First-principles data

Calculations on VSn3S2Se6 [No. 156] with rev-vdW-DF2 yield a D_calc of 5.464 g/cm3, an average nearest-neighbor distance of 2.641 Å, an a-axis length of 3.747 Å, a lattice parameter c of 23.62 Å and an average distance from the Sn site to its 6 nearest neighbors of 2.698 Å.
With DFT-PBEsol, we obtain for AlGeTaO6 [No. 102] a CBM effective mass of 0.71 mₑ.
With DFT (r2SCAN), we obtain for intermetallic Ag5Au2 [No. 12] (+2% biaxial strain in the (100) plane) a DOS within ~0.2 eV of EF of 0.260 states/eV per atom, an E(ε) − E(0) of 4.803 meV per atom and a direction-averaged in-plane stress σip (positive for tension) of 2.227 GPa.
Calculations on LaPdPb [P-6m2] with hybrid DFT (HSE06) (remark: doubtful) yield a DOS within ~0.2 eV of EF of 0.286 states/eV per atom and an average electron speed at the Fermi level of 6.708 10⁵ m/s.
With DFT-PBEsol, we obtain for AgRuNi2C [P4/mmm] a volume per atom of 11.6 A^3/atom.
Calculations on C14H18Br2At2N2 [No. 2] with PET-MAD-S 1.6 (machine-learned potential) yield a formation energy from the elements of -0.15 eV per atom.
Calculations on intermetallic MnPd2Zn [No. 225] with DFT (LDA) yield a volume per atom of 13.5 A^3/atom.
With r2SCAN-L, we obtain for intermetallic Hf2Pd3Au4 [No. 12] a calculated bandgap of 0.00 eV.
Calculations on HgCd5STe5 [No. 25] with PET-OMat-S (machine-learned potential) yield a volume per atom of 34.6 A^3/atom.
Calculations on intermetallic Ti2RuNiBi2 [No. 122] (-0.8% biaxial strain in the (001) plane) with DFT-PBEsol yield a calculated bandgap of 0.37 eV.
With hybrid DFT (HSE06), we obtain for the gallium aluminum arsenide Ga2Al5As7 [No. 160] a calculated bandgap of 1.96 eV.
With DFT-PBEsol, we obtain for the magnesium cadmium zinc sulfide Mg4CdZnS6 [No. 10] (at 2 GPa) a volume per atom of 17.2 A^3/atom.
With DFT (r2SCAN), we obtain for CdZn5GeO8 [No. 71] (on the lattice of Zn5CdSnO8) a median optical transition energy E_med of 8.298 eV.
With DFT (r2SCAN), we obtain for the nickel selenide Ni2Se3 [No. 166] (remark: doubtful: it includes the strain energy of another functional's geometry) a formation energy from the elements of -0.25 eV per atom.
Calculations on Si (silicon) [No. 221] (+2.25% biaxial strain in the (001) plane, other dimensions held) with DFT (LDA) yield a calculated bandgap of 0.00 eV. Experimentally, unstrained Si (diamond, Fd-3m) has a band gap of 1.11 eV (298 K).
Calculations on intermetallic IrCo2Cu2Al [No. 44] (at 12 GPa) with v2-sregTM yield a total magnetic moment per atom of 0.51 μ_B/atom.